Crystal, Case, Method, Remark, Result
Mn_4 on θ-TaN(0001) terminated by 1 ML NH at the next N sites, "lowest-energy structure found, unreacted with the surface", RPBE, the same calculation in r2SCAN+rVV10 missed its lab check; rests on an intact structure that is metastable against reacting with the surface; an idealized termination, binding energy per atom against isolated adatoms (positive if bound) -0.14 eV; binding energy per atom against free atoms (positive if bound) 1.62 eV
Rh_6 cluster on β-Si3N4(10-10) with 4.5 NH2 and 4.5 NH groups per nm², "lowest-energy structure found, unreacted with the surface", r2SCAN+rVV10, this method missed its lab check; an atom lies within the surface; may include a change of the surface itself, binding energy per atom against isolated adatoms (positive if bound) 1.56 eV
a 3-atom Mg cluster on bare NiAl(110), "lowest form found, unreacted with the surface", r2SCAN+rVV10, this method missed its lab check, binding energy per atom against isolated adatoms (positive if bound) -0.02 eV; energy to detach one atom as an isolated adatom 0.00 eV; energy per atom relative to the bulk metal -0.21 eV; binding energy per atom against free atoms (positive if bound) 2.03 eV
a 5-atom Co cluster on α-cristobalite SiO2(101) with 4.9 NH2 per nm², "lowest form found, unreacted with the surface", r2SCAN+rVV10, "this method missed its lab check; may include a change of the surface itself; the surface is metastable, as it has a lower form", binding energy per atom against isolated adatoms (positive if bound) 1.04 eV; binding energy per atom against free atoms (positive if bound) 2.56 eV
cluster of 5 Re atoms on Rh(111), "lowest-energy structure found, unreacted with the surface", RPBE, the same calculation in r2SCAN+rVV10 missed its lab check, binding energy per atom against isolated adatoms (positive if bound) 1.02 eV; energy to detach one atom as an isolated adatom 1.50 eV; energy per atom relative to the bulk metal 1.43 eV; binding energy per atom against free atoms (positive if bound) 5.62 eV; energy to split into adsorbed clusters of 3 and 2 atoms 1.98 eV
cluster of 5 Mo atoms on the bare IrO2(110) surface, "lowest-energy structure found, unreacted with the surface", RPBE, the same calculation in r2SCAN+rVV10 missed its lab check; may include a change of the surface itself; rests on an intact structure that is metastable against reacting with the surface; the thin slab distorts, binding energy per atom against isolated adatoms (positive if bound) 0.51 eV; energy to detach one atom as an isolated adatom 0.49 eV
Mg_3/h-BN monolayer, "lowest-energy structure found, unreacted with the surface", rev-vdW-DF2, the same calculation in r2SCAN+rVV10 missed its lab check, binding energy per atom against isolated adatoms (positive if bound) 0.11 eV; energy to detach one atom as an isolated adatom 0.26 eV; energy per atom relative to the bulk metal 1.12 eV; binding energy per atom against free atoms (positive if bound) 0.26 eV
a 4-atom Re cluster on bare GaN(10-10), "lowest form found, unreacted with the surface", rev-vdW-DF2, the same calculation in r2SCAN+rVV10 missed its lab check; rests on an intact structure that is metastable against reacting with the surface, binding energy per atom against isolated adatoms (positive if bound) 1.61 eV; energy to detach one atom as an isolated adatom 2.63 eV; energy to split into adsorbed clusters of 2 and 2 atoms 2.08 eV
W_2/hydroxylated α-Al2O3(0001) with 15.3 μ-OH per nm², "lowest-energy structure found, unreacted with the surface", rev-vdW-DF2, the same calculation in r2SCAN+rVV10 missed its lab check; may include a change of the surface itself; the intact adatom is only metastable; rests on an intact structure that is metastable against reacting with the surface, binding energy per atom against isolated adatoms (positive if bound) 2.10 eV; energy to detach one atom as an isolated adatom 4.21 eV
Ni_4 cluster on the clean wurtzite ZnO(10-10) surface, "lowest-energy structure found, unreacted with the surface", r2SCAN+rVV10, this method missed its lab check; the intact adatom is only metastable; the program warned about an electronic state; the flat form isn't level, binding energy per atom against isolated adatoms (positive if bound) 0.71 eV
"Ta2/H-Si(111), with one H on every top Si atom", "putative ground state, reactive adsorption included", r2SCAN+rVV10, "this method missed its lab check; it reacts with the surface, and a lower structure may well be missing", binding energy per atom against isolated adatoms (positive if bound) 0.61 eV
cluster of 5 Mg atoms on the bare MgO(100) surface, "lowest-energy structure found, unreacted with the surface", DFT (PBEsol), "the same calculation in r2SCAN+rVV10 missed its lab check; a larger cell may hold a lower, longer shape", binding energy per atom against isolated adatoms (positive if bound) 0.30 eV; energy to detach one atom as an isolated adatom 0.37 eV; energy per atom relative to the bulk metal 0.95 eV; binding energy per atom against free atoms (positive if bound) 0.77 eV; energy to split into adsorbed clusters of 3 and 2 atoms 0.92 eV
cluster of 2 Ti atoms on Pt(111), "putative ground state, reactive adsorption included", DFT (PBEsol), the same calculation in r2SCAN+rVV10 missed its lab check; includes a reaction with the surface, binding energy per atom against isolated adatoms (positive if bound) 0.38 eV; energy to detach one atom as an isolated adatom 0.76 eV; energy per atom relative to the bulk metal -1.92 eV; binding energy per atom against free atoms (positive if bound) 7.74 eV
cluster of 4 Pd atoms on Ag(111), "lowest-energy structure found, unreacted with the surface", DFT (PBEsol), the same calculation in r2SCAN+rVV10 missed its lab check; rests on an intact structure that is metastable against reacting with the surface, binding energy per atom against isolated adatoms (positive if bound) 0.52 eV; energy to detach one atom as an isolated adatom 0.83 eV; energy per atom relative to the bulk metal 0.95 eV; binding energy per atom against free atoms (positive if bound) 3.50 eV; energy to split into adsorbed clusters of 2 and 2 atoms 1.16 eV
Sn_6 on Ru(0001) with every fcc hollow filled by H, "lowest-energy structure found, unreacted with the surface", RPBE, "the same calculation in r2SCAN+rVV10 missed its lab check; includes the adatoms' reaction with the surface's H; a larger cell may hold a lower, longer shape; rests on an intact structure that is metastable against reacting with the surface", binding energy per atom against isolated adatoms (positive if bound) -0.17 eV; energy to detach one atom as an isolated adatom -0.88 eV
cluster of 3 Sb atoms on a MoTe2 monolayer, "lowest-energy structure found, unreacted with the surface", rev-vdW-DF2, the same calculation in r2SCAN+rVV10 missed its lab check; a cluster changed between flat and heaped in this method, binding energy per atom against isolated adatoms (positive if bound) 1.57 eV; energy to detach one atom as an isolated adatom 2.15 eV; binding energy per atom against free atoms (positive if bound) 2.14 eV